DFT results

The recoil ejection of AlCl2 from the surface of α-Al₂O₃(0001) (initially bare) modified by replacing O with 2 Cl, 5.1 nm⁻² (T = 0 K, supercell area 1.37 nm², one trajectory following a 4.294 eV outward normal recoil of the whole AlCl₂ species, with its Al atom 1.59 Å deeper than the topmost atom and 2 Al–Cl bonds to the surface) was studied in r²SCAN molecular dynamics (remark: may be off, as the trajectory didn't conserve energy well), where its angle of its flight from the normal (as the AlCl3 comes clear) equals 37 degrees, its kinetic energy of its lateral motion (as the AlCl3 comes clear) equals 0.11 eV, its kinetic energy of its rotation and vibration (as the AlCl3 comes clear) equals 1.15 eV, its kinetic energy of the slab (as the AlCl3 comes clear) equals 0.98 eV and its largest displacement in the slab (as the AlCl3 comes clear) equals 1.00 Å.
Within r²SCAN molecular dynamics, the recoil ejection of Zn(OH2) from the surface of rearranged form of amorphous InGaZnO4 with OH, then modified (added HF: 5.2 per nm²) (kick along the outward normal to the group Zn(OH2) as a whole, which has 2 Zn-O and 2 Zn-F bonds to the surface and whose Zn lies 2.09 Å below the highest atom, 1.16 nm² cell at 0 K, one trajectory after a recoil of 14.45 eV) (remark: may be off, as the trajectory didn't conserve energy well; a learned potential made the glass) is found to have an angle of its flight from the normal (as the ZnF(OH2) comes clear) of 28 degrees, a kinetic energy of its lateral motion (as the ZnF(OH2) comes clear) of 0.16 eV, a kinetic energy of its rotation and vibration (as the ZnF(OH2) comes clear) of 1.77 eV, a kinetic energy of the slab (as the ZnF(OH2) comes clear) of 1.90 eV and a largest displacement in the slab (as the ZnF(OH2) comes clear) of 2.09 Å.
Within r²SCAN molecular dynamics, the recoil ejection of Cl from the surface of Si(110) surface capped with one H per outermost atom and then modified by adding HCl at an areal density of 3.2 nm⁻² (outward normal impulse on an outermost chlorine atom bound to 1 surface silicon atom, recoil energy 5.304 eV, one trajectory in a 1.25 nm² simulation cell at 0 K) is found to have an angle of its flight from the normal (as the Cl2(SiH) comes clear) of 19 degrees, a kinetic energy of its lateral motion (as the Cl2(SiH) comes clear) of 0.01 eV, a kinetic energy of its rotation and vibration (as the Cl2(SiH) comes clear) of 1.00 eV, a kinetic energy of the slab (as the Cl2(SiH) comes clear) of 0.54 eV and a largest displacement in the slab (as the Cl2(SiH) comes clear) of 1.74 Å.
The recoil ejection of CuN from the surface of initially clean Cu(111) with 6.1 N atoms added per nm² (kick along the outward normal to the group CuN as a whole with ligands that it shared with its neighbours, which has 5 Cu-Cu, 1 Cu-N and 3 N-Cu bonds to the surface and whose Cu is outermost, 0.66 nm² cell at 0 K, one trajectory after a recoil of 8.445 eV) was studied in r²SCAN molecular dynamics, where its angle of its flight from the normal (as the Cu comes clear) equals 45 degrees, its kinetic energy of its lateral motion (as the Cu comes clear) equals 0.39 eV, its kinetic energy of the slab (as the Cu comes clear) equals 1.57 eV and its largest displacement in the slab (as the Cu comes clear) equals 0.82 Å.
Within r²SCAN molecular dynamics, the recoil ejection of H from the surface of rearranged form of amorphous SiO2 with OH, then modified (added HCl: 0.7 per nm²) (kick along the outward normal to the H atom and not to its ligands, which has 1 H-Cl bond to the surface or its ligands and lies 0.71 Å below the highest atom, 1.45 nm² cell at 0 K, one trajectory after a recoil of 6.091 eV) (remark: a learned potential made the glass) is found to have an angle of its flight from the normal (as the H comes clear) of 68 degrees, a kinetic energy of its lateral motion (as the H comes clear) of 1.11 eV, a kinetic energy of the slab (as the H comes clear) of 0.19 eV and a largest displacement in the slab (as the H comes clear) of 0.13 Å.